Computed values

LaPd4Al6 [P-6m2] was studied in r2SCAN, where its average Bader volume of La equals 21.7 Å^3, its average Bader volume of Pd equals 27.9 Å^3 and its average Bader volume of Al equals 9.1 Å^3.
Within r2SCAN, PrPd2Si2 [I4/mmm] is found to have an average Bader volume of Pr of 19.4 Å^3, an average Bader volume of Pd of 19.0 Å^3 and an average Bader volume of Si of 16.1 Å^3.
Within r2SCAN+rVV10, Rb2PtTe2 [Immm] is found to have an average Bader volume of Rb of 29.2 Å^3, an average Bader volume of Pt of 28.9 Å^3 and an average Bader volume of Te of 42.2 Å^3.
Ta2NbW [P4/mmm] was studied in r2SCAN, where its average Bader volume of Ta equals 16.6 Å^3, its average Bader volume of Nb equals 17.0 Å^3 and its average Bader volume of W equals 19.4 Å^3.